We ran r²SCAN+rVV10 shifted to the HSE06 gap on OsO₃F₂ (osmium trioxide difluoride) (space group P2₁/c, monoclinic) and found that its n(589 nm) at 34° from the a axis is 1.96, its n at 589 nm along the indicatrix axis 25° from the crystallographic c axis is 2.42 and its refractive index at 589 nm for light polarized along b is 2.43.
When Li₂CuF₅ (space group C2/c, monoclinic) is calculated with r²SCAN shifted to the HSE06 gap, the n(589 nm) at 11° from the a axis is 1.63, the refractive index at 589 nm for light polarized along b is 1.66 and the n at 589 nm along the indicatrix axis 11° from the crystallographic c axis is 1.69.
We ran r²SCAN+rVV10 shifted to the HSE06 gap on Cs4SrCl6 (space group R-3c) and found that its ordinary-ray index of refraction at a wavelength of 589 nm is 1.62 and its RI at 589 nm (along c) is 1.63.
We ran r²SCAN shifted to the HSE06 gap on SrYCuSe₃ (space group Pnma, orthorhombic) and found that its refractive index for 589 nm light polarised parallel to the a-axis is 2.77, its refractive index at 589 nm for light polarized along b is 2.78 and its RI at 589 nm (along c) is 2.69.
We ran r²SCAN shifted to the HSE06 gap+SOC on KLuPo₂ (space group P6₃/mmc, hexagonal) and found that its ordinary-ray index of refraction at a wavelength of 589 nm is 3.86 and its RI at 589 nm (along c) is 3.30.
We ran r²SCAN shifted to the HSE06 gap on double perovskite LiLa₂OsO₆ and found that its n at 589 nm along the indicatrix axis 5° from the crystallographic c axis is 2.30, its n(589 nm) at 41° from the a axis is 2.34 and its principal refractive index at 589 nm (27° from b) is 2.40.
When Na3CeSc2S6 (space group C2/m) is calculated with r²SCAN shifted to the HSE06 gap, the refractive index at 589 nm normal to the ab plane is 2.10, the refractive index at 589 nm for light polarized along b is 2.25 and the refractive index for 589 nm light polarised parallel to the a-axis is 2.25.
We ran r²SCAN shifted to the HSE06 gap on Fr2NbF6 (space group C2/m) and found that its refractive index at 589 nm nearly normal to the ab plane is 1.57, its refractive index at 589 nm for light polarized along b is 1.59 and its n(589 nm) at 7° from the a axis is 1.60.
We ran r²SCAN+rVV10 shifted to the HSE06 gap on CrC₃N₃H₆S₆ (space group R-3, rhombohedral) and found that its ordinary-ray index of refraction at a wavelength of 589 nm is 2.11 and its RI at 589 nm (along c) is 2.13.
We ran r²SCAN shifted to the HSE06 gap+SOC on Cs2PuO5 (space group P4/mmm) and found that its ordinary-ray index of refraction at a wavelength of 589 nm is 2.00 and its RI at 589 nm (along c) is 2.32.
We ran r²SCAN+rVV10 shifted to the HSE06 gap on CsIn2NpCl6 (space group R3) and found that its ordinary-ray index of refraction at a wavelength of 589 nm is 1.85 and its RI at 589 nm (along c) is 1.86.
We ran r²SCAN shifted to the HSE06 gap on CuZnSnO₄ (space group Imma, orthorhombic) and found that its refractive index for 589 nm light polarised parallel to the a-axis is 2.10, its refractive index at 589 nm for light polarized along b is 2.10 and its RI at 589 nm (along c) is 1.99.